DFT results

formula  space group  system  functional  net magnetic moment of the vacancy supercell relative to the pristine supercell [Bohr magnetons]
AgCd₂InS₄  Cmmm, #65  neutral vacant Ag site  r2SCAN+rVV10  0.00
MgCr₂N₃  P3̄m1, #164  neutral vacant N site  DFT (r2SCAN)  0.00